rev-vdW-DF2//r²SCAN+rVV10 predicts that the etch step (*O)SiF3 + HCl(g) + NH3(g) → *OH + NH3(g) + SiClF3(g) (HCl breaking the last Si-O back bond, with NH3 as the proton's relay; once the site has reacted with 2 HF) on noncrystalline SiO2 surface with 4.1 OH per 100 Å² (reaction site: Si, initial bonds to F: 1.56, 1.57 and 1.57 Å, to O: 1.60 Å, bond broken: 1.60 Å, cell area: 1.45 nm²) (remark: not checked against measurements; one patch of a glass that a learned potential made; one site of one small amorphous model; the product is barely a minimum; the surface is metastable, as it has a lower form) has an adsorbed product complex energy with respect to the isolated reactants of -0.47 eV and a total desorption energy of the two gaseous products of 0.72 eV. r2SCAN gives a (111)-oriented surface of Ru-Ti compound RuTi in Pm-3m (topmost Ti atom on the Ti-terminated side of a relaxed 15.9 Å thick (1×1) slab, other side Ru-terminated, cleaved between planes 0.89 Å apart) (remark: r2SCAN probably overstates the clean faces' magnetism) an outward displacement from the ideal bulk position of -0.15 Å, a lateral displacement relative to the bulk-terminated position of 0.00 Å, a partial charge from Bader analysis of 1.15 e, a shortest titanium-ruthenium distance of 2.495 Å and a site-resolved magnetic moment of 0.00 Bohr magnetons. LAK on r²SCAN geometries gives an O atom (bonded to 3 Ga; 3.16 Å from the defect) at an O vacancy (charge 0; the missing O was bonded to 2 Ga and 1 Zn; nearest metals Ga at 1.2 Å, Ga at 1.6 Å, Zn at 2.1 Å, Zn at 2.8 Å and Ga at 3.2 Å) in amorphous Ga-Zn oxide (Ga:Zn = 1:1) (remark: such values missed their lab check; a learned potential made the glass) a C_Q(¹⁷O) of 5.29 MHz. PBEsol on r²SCAN geometries gives In diffusion by exchange with a vacancy in NbN (niobium nitride) in P-6m2 (N sublattice, paired with V_N, rich limits at the elemental references or the onset of spontaneous vacancy formation, other compounds not considered) (remark: the same calculation in r2SCAN missed its lab check; diffusion in real samples may be far faster) an activation energy for diffusion including vacancy formation in the niobium-rich limit of 4.39 eV and an activation energy for diffusion including vacancy formation in the nitrogen-rich limit of 7.05 eV. LAK on r²SCAN geometries gives a Zn atom (bonded to 4 O; 2.83 Å from the defect) at an O vacancy holding two H (charge +2; as one H on metal and a hydroxyl; the missing O was bonded to 1 In and 3 Zn; nearest metals Zn at 1.9 Å, Zn at 2.0 Å, In at 2.2 Å, Zn at 2.2 Å and Zn at 2.8 Å) in amorphous indium zinc oxide with an atomic In:Zn ratio of 1:2 (remark: such values missed their lab check; a learned potential made the glass) a C_Q(⁶⁷Zn) of 31.4 MHz. binary-encounter-Bethe (BEB) theory on Hartree-Fock orbitals with an ωB97M-V threshold predicts that gaseous Al(acac)2 (name: bis(acetylacetonato)aluminium) (remark: this method missed its lab check) has a maximum total electron-impact ionization cross section of 30.1 Å². PBEsol ΔSCF on r²SCAN+rVV10 geometries predicts that an O atom (bonded to 3 Ti of the surface; one of 4 alike) of reacted RuO4 (split into Ru (on Ti) and 4 × O (on Ti)) on bare TiN(111), ending in Ti (coverage 1.08 per nm²) (remark: not checked against measurements; other products may be lower) has an O 1s binding energy shift relative to O bonded to Ru in gas-phase RuO4 (work function of the adsorbate-free surface added) of -4.45 eV. HSE06-D3(BJ)//r²SCAN+rVV10 gives the reaction Ni* + GaCl3(g) → [1 Ga in Ni's place, with 1 Cl adsorbed]* + NiCl2(g) at a top Ni atom (originally bonded to 5 O) on adsorbate-free NiO(100) (1.38 nm² slab cell) (remark: not checked against measurements) an energy of reaction for the conversion of -0.10 eV. dielectric-dependent r²SCAN hybrid on r²SCAN geometries gives Au on Ga's site at the As core of the Frank partial of vacancy type in GaAs in F-43m (Burgers vector 1/3⟨111⟩, line along ⟨110⟩, fault plane (111), lowest core structure found, one defect per 16.0 Å of line) (remark: the same calculation in r2SCAN missed its lab check in Si; the clean core has a lower form, which was corrected for; the core shifts or is rebuilt, so it depends on the defects' spacing) a defect–dislocation binding energy at midgap EF, q = 0 at the core and q = -1 in the bulk, positive for attraction of 1.92 eV. r2SCAN predicts that C on P's site next to O on P's site in zinc-blende InP in F-43m (charge 0) (remark: such values missed their lab check, which had only other elements; one k-point can split like atoms by about 0.3 eV) has a defect-induced change in the 3d binding energy of one indium atom 1.7 Å from the center of the defect (initial-state model, relative to the perfect crystal) of 0.34 eV, an initial-state In 3d core-level binding-energy shift relative to the perfect crystal, averaged over 2 atoms 3.0 Å from the defect center of 0.44 eV, an initial-state In 3d core-level binding-energy shift relative to the perfect crystal, averaged over 2 atoms 3.1 Å from the defect center of -0.24 eV, an initial-state P 2p core-level binding-energy shift relative to the perfect crystal, averaged over 2 atoms 3.4 Å from the defect center of 0.01 eV, a defect-induced change in the 3d binding energy of one indium atom 4.1 Å from the center of the defect (initial-state model, relative to the perfect crystal) of 0.49 eV and a defect-induced change in the 3d binding energy of one indium atom 4.3 Å from the center of the defect (initial-state model, relative to the perfect crystal) of -0.17 eV. HSE06 on r²SCAN geometries predicts that an O atom (bonded to 4 Zn; 3.37 Å from the defect) at an O vacancy with one H 2.7 Å away (charge -1; as H on metal; the missing O was bonded to 1 In, 1 Ga and 1 Zn; the metals nearest to the vacant site are Zn at 1.8 Å, In at 1.8 Å, In at 2.8 Å, In at 2.9 Å and Ga at 3.1 Å) in In-Ga-Zn oxide (amorphous, 4:2:3 metal atomic ratio) (remark: such values missed their lab check; a learned potential made the glass; metals trap two of the electrons, and in HSE06 such forms are almost never as stable as charge +1) has a C_Q(¹⁷O) of -3.15 MHz. HSE06 gives Mn on a lattice site in cubic diamond (C) (charge +1, spin 1, about C3v symmetry, nucleus: Mn with 12 C at 1.77 to 2.56 Å, part of the defect and with the most spin) (remark: transition-metal guests' couplings missed their lab check; the orbital term is left out, and may be large) an isotropic ⁵⁵Mn HFC a_iso of -17.4 MHz and a dipolar part T of the ⁵⁵Mn hyperfine interaction (A∥ = a_iso + 2T) of 1.15 MHz.